formula	system	functional	remark	lg(k_fwd/s⁻¹) at 200 °C	lg(k_fwd/s⁻¹) at 300 °C	lg(k_fwd/s⁻¹) at 400 °C
bond-breaking step RuF₅* → RuF₄* + fluorine adatom on ruthenium (0001) with a preadsorbed C₂H₅ density of 4.9 nm⁻²	in-plane cell area 1.02 nm²	harmonic transition-state theory on rev-vdW-DF2	this method missed its lab check on clean surfaces' barriers; the layer rearranges into a higher form than its reference, and a lower one may exist; the layer has a lower arrangement that the search missed; the search may have missed a lower arrangement of the layer; may be too fast, as any rise to the separated fragments isn't counted; further bonds break past the saddle	10.6	11.1	11.4